DFT results

Ta on Hf's site next to interstitial H in HfO2 (Pca21) (charge -1, spin 1/2, about C1 symmetry, nucleus: O with 1 Ta at 2.13 Å and 3 Hf at 2.19 to 2.25 Å, 2.13 Å from the atom with the most spin) was studied in DFT-HSE06 (remark: the electron may be partly the host's own), where its ¹⁷O A-tensor eigenvalue of smallest magnitude equals 4.22 MHz, its oxygen-17 hyperfine interaction tensor eigenvalue with the middle absolute value equals 5.85 MHz, its largest-magnitude principal value of the ¹⁷O hyperfine tensor equals -7.99 MHz and its core spin-polarisation contribution to A<sub>iso</sub>(¹⁷O) equals 1.83 MHz.
Within DFT-HSE06, a substitutional N impurity at the O site adjacent to an interstitial Cu atom (N<sub>O</sub>–Cu<sub>i</sub>) in α-Al<sub>2</sub>O<sub>3</sub> (R-3c) (charge +1, spin 1/2, about C1 symmetry, nucleus: O with 4 Al at 1.91 to 2.08 Å and 1 Cu at 1.96 Å, 1.96 Å from the atom with the most spin) is found to have a ¹⁷O A-tensor eigenvalue of smallest magnitude of -20.0 MHz, an oxygen-17 hyperfine interaction tensor eigenvalue with the middle absolute value of -20.0 MHz, a largest-magnitude principal value of the ¹⁷O hyperfine tensor of -52.0 MHz and a core spin-polarisation contribution to A<sub>iso</sub>(¹⁷O) of 7.88 MHz.
Within DFT-HSE06, a substitutional La impurity at the Zr site adjacent to a substitutional W impurity at the Hf site (La<sub>Zr</sub>–W<sub>Hf</sub>) in HfZrO<sub>4</sub> (Pc) (polar orthorhombic phase, Hf and Zr in alternate (001) planes, charge -3, spin 1, about C1 symmetry, nucleus: O with 2 Zr at 2.14 to 2.22 Å, 1 W at 2.21 Å and 1 Hf at 2.24 Å, 2.21 Å from the atom with the most spin) is found to have a ¹⁷O A-tensor eigenvalue of smallest magnitude of 0.65 MHz, an oxygen-17 hyperfine interaction tensor eigenvalue with the middle absolute value of -4.22 MHz, a largest-magnitude principal value of the ¹⁷O hyperfine tensor of -7.07 MHz and a core spin-polarisation contribution to A<sub>iso</sub>(¹⁷O) of 1.59 MHz.
Within DFT-HSE06, a substitutional Hf impurity at the Si site adjacent to a substitutional N impurity at the O site (Hf<sub>Si</sub>–N<sub>O</sub>) in α-quartz SiO<sub>2</sub> (charge +2, spin 1/2, about C1 symmetry, nucleus: O with 2 Si at 1.58 to 1.64 Å, 2.76 Å from the atom with the most spin) is found to have a ¹⁷O A-tensor eigenvalue of smallest magnitude of -0.46 MHz, an oxygen-17 hyperfine interaction tensor eigenvalue with the middle absolute value of -0.53 MHz, a largest-magnitude principal value of the ¹⁷O hyperfine tensor of -12.3 MHz and a core spin-polarisation contribution to A<sub>iso</sub>(¹⁷O) of 2.98 MHz.
A substitutional Al impurity at the Y site adjacent to interstitial O (Al<sub>Y</sub>–O<sub>i</sub>) in cubic Y<sub>2</sub>O<sub>3</sub> (charge +1, spin 1/2, on the Y site with 6 O at a mean 2.28 Å, about C1 symmetry, nucleus: O with 3 Y at 2.25 to 2.34 Å and 1 O at 2.52 Å, with the most spin) was studied in DFT-HSE06 (remark: this charge is never the stable one), where its ¹⁷O A-tensor eigenvalue of smallest magnitude equals 73.5 MHz, its oxygen-17 hyperfine interaction tensor eigenvalue with the middle absolute value equals 74.7 MHz, its largest-magnitude principal value of the ¹⁷O hyperfine tensor equals -278 MHz and its core spin-polarisation contribution to A<sub>iso</sub>(¹⁷O) equals 100 MHz.
Within DFT-HSE06, a substitutional Ti impurity at the Mg site adjacent to an O vacancy (Ti<sub>Mg</sub>–V<sub>O</sub>) in MgO (charge -1, spin 3/2, about C4v symmetry, nucleus: O with 5 Mg at 2.07 to 2.09 Å and 1 Ti at 2.36 Å, 2.36 Å from the atom with the most spin) is found to have a ¹⁷O A-tensor eigenvalue of smallest magnitude of 0.43 MHz, an oxygen-17 hyperfine interaction tensor eigenvalue with the middle absolute value of 0.43 MHz, a largest-magnitude principal value of the ¹⁷O hyperfine tensor of 0.88 MHz and a core spin-polarisation contribution to A<sub>iso</sub>(¹⁷O) of 0.07 MHz.
A substitutional Y impurity at the Hf site adjacent to an O vacancy (Y<sub>Hf</sub>–V<sub>O</sub>) in zircon-type HfSiO<sub>4</sub> (charge 0, spin 1/2, about Cs symmetry, nucleus: O with 1 Si at 1.62 Å and 2 Hf at 2.13 to 2.29 Å, 1.62 Å from the atom with the most spin, mean of 2 alike) was studied in DFT-HSE06 (remark: this charge is never the stable one), where its ¹⁷O A-tensor eigenvalue of smallest magnitude equals -21.5 MHz, its oxygen-17 hyperfine interaction tensor eigenvalue with the middle absolute value equals -22.1 MHz, its largest-magnitude principal value of the ¹⁷O hyperfine tensor equals -51.0 MHz and its core spin-polarisation contribution to A<sub>iso</sub>(¹⁷O) equals 7.45 MHz.
A substitutional F impurity at the O site adjacent to a substitutional Mg impurity at the Ga site (F<sub>O</sub>–Mg<sub>Ga</sub>) in monoclinic Ga<sub>2</sub>O<sub>3</sub> (charge +1, spin 1/2, on the O site with 3 Ga at a mean 1.91 Å and the Ga site with 6 O at a mean 2.00 Å, about C1 symmetry, nucleus: O with 2 Ga at 1.82 Å and 1 Mg at 1.96 Å, 2.84 Å from the atom with the most spin) was studied in DFT-HSE06, where its ¹⁷O A-tensor eigenvalue of smallest magnitude equals -0.24 MHz, its oxygen-17 hyperfine interaction tensor eigenvalue with the middle absolute value equals -0.39 MHz, its largest-magnitude principal value of the ¹⁷O hyperfine tensor equals -17.2 MHz and its core spin-polarisation contribution to A<sub>iso</sub>(¹⁷O) equals 4.47 MHz.
Ti on In's site next to interstitial O in bixbyite In2O3 (Ia-3) (charge +2, spin 1/2, on the In site with 6 O at a mean 2.19 Å, about C1 symmetry, nucleus: O with 1 O at 1.31 Å, 1 Ti at 2.09 Å and 1 In at 2.29 Å, 1.31 Å from the atom with the most spin) was studied in DFT-HSE06, where its ¹⁷O A-tensor eigenvalue of smallest magnitude equals 33.2 MHz, its oxygen-17 hyperfine interaction tensor eigenvalue with the middle absolute value equals 39.8 MHz, its largest-magnitude principal value of the ¹⁷O hyperfine tensor equals -186 MHz and its core spin-polarisation contribution to A<sub>iso</sub>(¹⁷O) equals 61.5 MHz.
A substitutional S impurity at the O site (S<sub>O</sub>) in α-quartz GeO<sub>2</sub> (charge +1, spin 1/2, about C1 symmetry, nucleus: O with 2 Ge at 1.75 to 1.76 Å, 2.94 Å from the atom with the most spin) was studied in DFT-HSE06 (remark: a lower, rearranged state exists), where its ¹⁷O A-tensor eigenvalue of smallest magnitude equals -16.5 MHz, its oxygen-17 hyperfine interaction tensor eigenvalue with the middle absolute value equals -16.5 MHz, its largest-magnitude principal value of the ¹⁷O hyperfine tensor equals -34.8 MHz and its core spin-polarisation contribution to A<sub>iso</sub>(¹⁷O) equals 4.63 MHz.
A substitutional Al impurity at the Zr site adjacent to an O vacancy (Al<sub>Zr</sub>–V<sub>O</sub>) in m-ZrO<sub>2</sub> (charge 0, spin 1/2, on the O site with 3 Zr at a mean 2.09 Å, about C1 symmetry, nucleus: O with 1 Al at 1.85 Å and 2 Zr at 2.05 to 2.17 Å, 4.1 Å from the atom with the most spin) was studied in DFT-HSE06, where its ¹⁷O A-tensor eigenvalue of smallest magnitude equals -6.73 MHz, its oxygen-17 hyperfine interaction tensor eigenvalue with the middle absolute value equals -6.78 MHz, its largest-magnitude principal value of the ¹⁷O hyperfine tensor equals -10.1 MHz and its core spin-polarisation contribution to A<sub>iso</sub>(¹⁷O) equals 0.67 MHz.
A substitutional Ru impurity at the Sn site (Ru<sub>Sn</sub>) in tetragonal rutile SnO<sub>2</sub> (charge +1, spin 3/2, about D2h symmetry, nucleus: O with 3 Sn at 2.05 to 2.07 Å, 3.62 Å from the atom with the most spin, mean of 4 alike) was studied in DFT-HSE06, where its ¹⁷O A-tensor eigenvalue of smallest magnitude equals 0.04 MHz, its oxygen-17 hyperfine interaction tensor eigenvalue with the middle absolute value equals 0.14 MHz, its largest-magnitude principal value of the ¹⁷O hyperfine tensor equals -0.59 MHz and its core spin-polarisation contribution to A<sub>iso</sub>(¹⁷O) equals 0.06 MHz.
Within DFT-HSE06, Ir on Ti's site in rutile TiO2 (P42/mnm) (charge +3, spin 1, about D2h symmetry, nucleus: O with 1 Ir at 1.89 Å and 2 Ti at 2.10 Å, 1.89 Å from the atom with the most spin, mean of 2 alike) (remark: the ground state is unsure) is found to have a ¹⁷O A-tensor eigenvalue of smallest magnitude of -2.70 MHz, an oxygen-17 hyperfine interaction tensor eigenvalue with the middle absolute value of -12.3 MHz, a largest-magnitude principal value of the ¹⁷O hyperfine tensor of 41.0 MHz and a core spin-polarisation contribution to A<sub>iso</sub>(¹⁷O) of -10.6 MHz.
Ge on La's site next to interstitial O in hexagonal La2O3 (P-3m1) (charge +2, spin 1/2, about C1 symmetry, nucleus: O with 1 Ge at 1.77 Å and 3 La at 2.64 to 2.65 Å, 2.71 Å from the atom with the most spin) was studied in DFT-HSE06, where its ¹⁷O A-tensor eigenvalue of smallest magnitude equals 0.43 MHz, its oxygen-17 hyperfine interaction tensor eigenvalue with the middle absolute value equals 0.74 MHz, its largest-magnitude principal value of the ¹⁷O hyperfine tensor equals -10.5 MHz and its core spin-polarisation contribution to A<sub>iso</sub>(¹⁷O) equals 2.80 MHz.
Within DFT-HSE06, O on N's site next to Ti on Al's site in wurtzite AlN (P63mc) (charge -1, spin 3/2, about C1 symmetry, nucleus: O with 3 Al at 1.80 to 1.91 Å and 1 Ti at 2.16 Å, part of the defect, 2.16 Å from the atom with the most spin) is found to have a ¹⁷O A-tensor eigenvalue of smallest magnitude of -17.1 MHz, an oxygen-17 hyperfine interaction tensor eigenvalue with the middle absolute value of -21.8 MHz, a largest-magnitude principal value of the ¹⁷O hyperfine tensor of -25.1 MHz and a core spin-polarisation contribution to A<sub>iso</sub>(¹⁷O) of 2.20 MHz.
A substitutional Cu impurity at the Zn site adjacent to a substitutional Ga impurity at the Zn site (Cu<sub>Zn</sub>–Ga<sub>Zn</sub>) in ZnO (charge +1, spin 1/2, about C1 symmetry, nucleus: O with 1 Cu at 1.91 Å and 3 Zn at 1.98 to 1.99 Å, 1.91 Å from the atom with the most spin) was studied in DFT-HSE06, where its ¹⁷O A-tensor eigenvalue of smallest magnitude equals -23.6 MHz, its oxygen-17 hyperfine interaction tensor eigenvalue with the middle absolute value equals -23.6 MHz, its largest-magnitude principal value of the ¹⁷O hyperfine tensor equals -72.1 MHz and its core spin-polarisation contribution to A<sub>iso</sub>(¹⁷O) equals 12.8 MHz.